Computed values

Mg5CBi2 in Pnma was studied in PET-OMat, harmonic, on a structure that the potential relaxed and DFT didn't, where its lowest Γ-point optical phonon frequency from a machine-learned potential (negative if imaginary) equals 13 cm-1, its highest Γ-point phonon frequency without LO-TO splitting (machine-learning potential) equals 567 cm-1, its phonon ω_min over cell-doubling q (ML potential, < 0 if imaginary) equals 13 cm-1, its largest imaginary phonon frequency from a machine-learning potential (given as negative, 0 if none) equals 0 cm-1, its maximum phonon frequency (machine-learning potential) equals 569 cm-1 and its mean phonon frequency ⟨ω⟩ (MLIP) equals 200 cm-1.
WIn2N2 in P63/mmc was studied in PET-MAD, harmonic, on a structure that the potential relaxed and DFT didn't, where its lowest Γ-point optical phonon frequency from a machine-learned potential (negative if imaginary) equals 11 cm-1, its highest Γ-point phonon frequency without LO-TO splitting (machine-learning potential) equals 763 cm-1, its phonon ω_min over cell-doubling q (ML potential, < 0 if imaginary) equals 7 cm-1, its largest imaginary phonon frequency from a machine-learning potential (given as negative, 0 if none) equals 0 cm-1, its maximum phonon frequency (machine-learning potential) equals 763 cm-1 and its mean phonon frequency ⟨ω⟩ (MLIP) equals 295 cm-1.
CuSrSb2O5 in P-3 was studied in PET-MAD, harmonic, on a structure that the potential relaxed and DFT didn't, where its lowest Γ-point optical phonon frequency from a machine-learned potential (negative if imaginary) equals 18 cm-1, its highest Γ-point phonon frequency without LO-TO splitting (machine-learning potential) equals 689 cm-1, its phonon ω_min over cell-doubling q (ML potential, < 0 if imaginary) equals 6 cm-1, its largest imaginary phonon frequency from a machine-learning potential (given as negative, 0 if none) equals 0 cm-1, its maximum phonon frequency (machine-learning potential) equals 690 cm-1 and its mean phonon frequency ⟨ω⟩ (MLIP) equals 332 cm-1.
NiLu2O5 in C2/m was studied in PET-MAD, harmonic, on a structure that the potential relaxed and DFT didn't, where its lowest Γ-point optical phonon frequency from a machine-learned potential (negative if imaginary) equals 107 cm-1, its highest Γ-point phonon frequency without LO-TO splitting (machine-learning potential) equals 634 cm-1, its phonon ω_min over cell-doubling q (ML potential, < 0 if imaginary) equals 59 cm-1, its largest imaginary phonon frequency from a machine-learning potential (given as negative, 0 if none) equals 0 cm-1, its maximum phonon frequency (machine-learning potential) equals 656 cm-1 and its mean phonon frequency ⟨ω⟩ (MLIP) equals 358 cm-1.